Calculated properties

| crystal | symmetry | system | functional | remark | result |
|---|---|---|---|---|---|
| Zn3Cd3S2SeTe3 | Cm | - | PET-OMat-S (machine-learned potential) | - | bulk modulus 46 GPa |
| Cu4Hg2Si2S4Te3Se | P1 | - | DFT-HSE06 | - | mean distance from Te to its 4 nearest neighbours 2.622 Å |
| orthorhombic N1 Te1 Ti3 | Cmcm, No. 63 | neutral H at an interstitial site, supercell size: 30 atoms, reference: pure elements | r2SCAN+SOC | doubtful: it includes the strain energy of another functional's geometry | formation energy -0.37 eV |
| cubic Br6 Ir1 K2 | Fm-3m, No. 225 | neutral interstitial K, supercell size: 36 atoms, reference: pure elements | PET-OMat-S (machine-learned potential) | - | formation energy -2.64 eV |
| monoclinic O8 Si3 Zn2 | C2/m, No. 12 | neutral vacancy on the Zn sublattice, supercell of 26 atoms | DFT-PBEsol | doubtful: the moment doesn't fit the electron count, so bands are partly filled on this k-mesh | net spin moment of the cell 1.131 μB; largest spin moment on one atom 0.342 μB |
| SrMgLaIn | P4mm | (110) surface, 8.4 Å film | MVS | - | work function 3.14 eV |
| monoclinic Hg1 Mg1 Se1 Te3 Zn2 | Cm, No. 8 | - | evGW0@r2SCAN | - | theoretical band gap 1.96 eV |
| trigonal Mo2 S8 W1 Zr1 | P3m1, No. 156 | substitutional Fe impurity at the Mo site (site 2 of 2), 1 out of 8 | DFT-r2SCAN | - | density of states within about 0.4 eV of the Fermi level 0.193 states/eV per atom; spin polarisation near the Fermi level 32.31 %; net spin moment of the cell 2.123 μB; largest spin moment on one atom 2.683 μB |
| monoclinic As5 Ga3 In5 Sb3 | Cm, No. 8 | neutral interstitial In, supercell of 48 atoms | DFT-r2SCAN | - | largest shift of a host atom 0.244 Å |
| tetragonal PbTiO3 | P4mm | Re substituting for Pb, 1 in 8 | SevenNet-0 (machine-learned potential) | - | substitution energy 2.90 eV |
| cubic As1 Rh1 Te1 | P213, No. 198 | (001)-oriented surface, 6.2 Å thick | HSEsol | - | theoretical smallest direct gap 0.802 eV |
| monoclinic Ca1 Mg3 Mo4 O16 | C2, No. 5 | - | DFT-PBEsol | - | mean electron effective mass 3.47 electron masses |
| tetragonal Li4 O5 U1 | I4/m, No. 87 | (110)-oriented surface, 18.9 Å thick | DFT-r2SCAN | - | ionization potential 5.68 eV |
| tetragonal Fe1 Pd4 Pt4 | I4/mmm, No. 139 | - | EAM (force field) | without LO-TO splitting | highest zone-center phonon frequency 200 cm⁻¹ |
| rhombohedral In2 Ti3 | R-3m, No. 166 | - | DFT-PBEsol | - | lattice constant a 4.651 Å; lattice constant c 14.64 Å; density 6.782 g/cm³; mean distance to the nearest neighbour 2.843 Å; shortest distance between two atoms 2.827 Å |
| rhombohedral Ca1 Mg1 Sc2 Zn4 | R-3m, No. 166 | (10-10)-oriented surface, 4.1 Å thick | DFT-r2SCAN | - | density of states within about 0.2 eV of the Fermi level 0.929 states/eV per atom |
| monoclinic Ir2 Y5 | C2/c, No. 15 | (001)-oriented surface, 7.1 Å thick | DFT-r2SCAN | - | work function 3.10 eV |
| monoclinic Ag1 Cu6 Ni1 | Pm, No. 6 | neutral vacancy on the Cu sublattice (next to 4 Ag, 6 Cu and 2 Ni), supercell size: 32 atoms, reference: pure elements | DFT-HSE06 | doubtful: it includes the strain energy of another functional's geometry | formation energy 0.72 eV |
| cubic Nb3 W5 | Im-3m, No. 229 | neutral W on the Nb site, W-rich case, periodic cell with 32 atoms | DFT-r2SCAN | - | formation energy -0.22 eV |
| tetragonal Cr1 Mn1 Si2 Y1 | I-4m2, No. 119 | - | DFT-r2SCAN | - | lattice constant a 4.009 Å; lattice constant c 10.50 Å |
| orthorhombic F1 Ga1 Se1 | Pnnm, No. 58 | - | SevenNet-l3i5+D3(BJ) (machine-learned potential) | - | shear modulus (Hill average) 16.93 GPa; Young's modulus (Hill average) 42.36 GPa; Poisson's ratio (Hill average) 0.251 |
| orthorhombic Co1 Fe2 Ni2 Pt3 | Pmmm, No. 47 | substitutional Al impurity at the Fe site, 1 out of 8 | DFT-PBEsol | - | substitution energy -1.72 eV |
| monoclinic O4 Rh1 Ta1 | P2/c, No. 13 | (001)-oriented surface, 5.1 Å thick | DFT-HSE06 | - | theoretical smallest direct gap 2.386 eV |
| trigonal As2 La1 Mg2 | P-3m1, No. 164 | (11-20)-oriented surface, 10.9 Å thick | DFT-HSE06 | - | work function 2.83 eV |